With DFT (r2SCAN), we obtain for the Si_C–Fᵢ complex in 4H-SiC (k configuration on the C sublattice, M(q = +3) = 0 μ_B, M(q = +2) = 1 μ_B) (remark: one charge is never the lowest (negative U); from an extrapolated curve; such values missed their lab check) a Franck–Condon relaxation energy in charge state +2 after a vertical transition from charge state +3 of 1.37 eV and a SHR in charge state +2, from the geometry of charge state +3 of 36.

Calculations on the Si_Al–V_N complex in wurtzite AlN (N↑ − N↓ equivalent to 1 μB at q = -1 and 0 μB at q = -2, higher-lying local minimum at q = -1) with DD-r²SCAN (remark: one charge is never the lowest (negative U); such values missed their lab check) yield a Franck–Condon relaxation energy in charge state -1 after a vertical transition from charge state -2 of 1.16 eV, a SHR in charge state -1, from the geometry of charge state -2 of 24, an effective vibrational energy ħΩ of the charge -1 state along the -1/-2 configuration coordinate of 44 meV, a Franck–Condon relaxation energy in charge state -2 after a vertical transition from charge state -1 of 1.02 eV, a SHR in charge state -2, from the geometry of charge state -1 of 25 and an effective vibrational energy ħΩ of the charge -2 state along the -1/-2 configuration coordinate of 35 meV.